DFT results

formula	system	functional	remark	¹⁷O C_Q [MHz]	EFG tensor asymmetry
amorphous In-Zn oxide (In:Zn = 2:1)	O atom (bonded to 3 In and 1 Zn; 2.73 Å from the defect) at an O vacancy holding one H (charge -1; as H on metal; the missing O was bonded to 3 In; nearest metals In at 1.9 Å, In at 2.0 Å, In at 2.7 Å, Zn at 3.0 Å and Zn at 3.1 Å)	r2SCAN	such values missed their lab check; a learned potential made the glass; it may ionize in a larger cell; metals trap two of the electrons, and in HSE06 such forms are almost never as stable as charge +1	4.40	0.30